DFT results

[r2SCAN] BaTaN2 (Cmce): atomic volume = 18.8 Å³ per atom
[r2SCAN+rVV10] La5GaBi2 (Pbam): 11 component of the elastic stiffness tensor in Voigt notation = 62.1 GPa, 12 component of the elastic stiffness tensor in Voigt notation = 28.0 GPa, 13 component of the elastic stiffness tensor in Voigt notation = 38.6 GPa, 22 component of the elastic stiffness tensor in Voigt notation = 68.7 GPa, 23 component of the elastic stiffness tensor in Voigt notation = 36.2 GPa, 33 component of the elastic stiffness tensor in Voigt notation = 71.8 GPa